Calculated properties

PBE+D3(BJ) run on MgSn3Zn2O6 (Pm, #6), (001) biaxial strain, ε = -1.5% finished: strain energy per atom = 2.576 meV atom⁻¹, average in-plane stress (σxx + σyy)/2 (tensile > 0) = -1.608 GPa
PBE run on Li3SrGaTe4 (P-43m, #215) finished: volume = 32.1 Å³ per atom
PBEsol run on trigonal LiNbO3, uniaxial strain ∥ [11-20]: -3% (remark: doubtful) finished: conduction-band effective mass = 1.10 m0
r2SCAN run on ScIn4Al3N8 (Pm) finished: calculated band gap Eg = 1.43 eV
PBE+D3(BJ) run on ordered Hf0.5Zr0.5SSe (P-3m1, #164), (0001) biaxial strain, ε = -2% finished: unit-cell parameter a = 3.594 Å, c lattice constant = 11.93 Å, theoretical density = 6.122 g/cm3, avg. NN distance rNN = 2.598 Å, d_min(S–first shell) = 2.536 Å, maximum distance from S to its first-shell neighbors = 2.536 Å
MACE-MPA-0 (machine-learned potential) run on ordered CdS0.5Se0.5 (P4/mmm, #123), uniaxial strain ∥ [001]: -1.6% finished: softest optical mode frequency at q = 0 (negative if unstable) = 20.30 cm⁻¹
LDA run on high quartz (SiO2) (remark: doubtful: it includes the strain energy of another functional's geometry) finished: formation enthalpy = -3.03 eV atom⁻¹ [expt.: SiO2 (α-tridymite): formation enthalpy -909.06 kJ/mol (298 K)]
LAK run on AgCuPdSb (F-43m, #216), constrained to the AgCuPdAl lattice finished: near-Fermi-level density of states (DOS, window half-width ≈ 0.2 eV) = 0.235 states/eV per atom, Fermi-surface average of vF = 10.23 10⁵ m/s